Calculated properties

Within DD-RSH-CAM, an As-for-Se substitution (As_Se) in ordered GeSe0.75S0.25 in P-1, no. 2 (alloy with ordered site occupancy, 2i crystallographic site with 3 adjacent germanium atoms, 2.57 Å away on average) is found to have an As–Ge nearest-neighbour bond length for charge 0 of 2.53 Å, an off-center displacement of As (charge state 0) of 0.19 Å, an As–Ge nearest-neighbour bond length for charge -1 of 2.53 Å and an off-center displacement of As (charge state -1) of 0.15 Å.